{"compound": "an isolated pair of neutral Au and Tl atoms", "system": "lowest electronic state found, relative to the separate atoms", "method": "scalar-relativistic Hartree-Fock", "remark": "not checked against measurements; lacks spin-orbit coupling, which matters here", "potential energy of interaction with the atoms 1.2 Å apart [eV]": 168.0, "potential energy of interaction with the atoms 1.3 Å apart [eV]": 111.2, "potential energy of interaction with the atoms 1.4 Å apart [eV]": 73.98, "potential energy of interaction with the atoms 1.5 Å apart [eV]": 48.56, "potential energy of interaction with the atoms 1.6 Å apart [eV]": 31.67, "potential energy of interaction with the atoms 1.8 Å apart [eV]": 12.85}
{"compound": "clean α-Al2O3(0001) surface", "system": "Zr atom (bonded to 4 N, and to 3 O of the surface) of intact adsorbed Zr(NMe2)4, coverage 0.73 × 10¹⁴ cm⁻²", "method": "r2SCAN on r2SCAN+rVV10 geometries", "Bader charge on Zr in the ground state [e]": 2.49, "Zr Bader charge (core-hole state, incl. hole charge) [e]": 2.38, "Bader electron gain ΔN of the adsorbate in response to core ionization (overestimates the transferred charge)": 0.31}
{"compound": "a shorted capacitor of tetragonal (P4mm) PbTiO3 (001) between SrO-ended SrRuO3(001) electrodes", "system": "17 cation planes thick, ending in TiO2, cubic perovskite SrRuO3 strained to fit the film, abrupt single-domain model, with Zr in place of all the outermost cations at its top interface, polarized toward the top interface, at the interface that the polarization points away from", "method": "r2SCAN+rVV10", "remark": "not checked against measurements", "number of contacts per unit area between film Ti and electrode Sr atoms [per nm²]": 26.6, "min. contact length (film Ti to electrode Sr) [Å]": 3.36, "average Ti–Sr contact length (Ti in the film, Sr in the electrode) [Å]": 3.36, "number of contacts per unit area between film Pb and electrode Sr atoms [per nm²]": 6.6, "min. contact length (film Pb to electrode Sr) [Å]": 4.04, "average Pb–Sr contact length (Pb in the film, Sr in the electrode) [Å]": 4.04}
{"compound": "polar o-phase (Pca21) ZrO2 (011) film with 8 layers of metal ions and vacuum on both sides", "system": "P ∥ c, 1 HCl(ads) per face, 38 Å² cell", "method": "r2SCAN+rVV10", "remark": "not checked against measurements; it may have no barrier to the lower form; only metastable", "interlayer relaxation between cation layers 7 and 8 relative to the bulk (numbered from the positive polar surface) [%]": -11.5}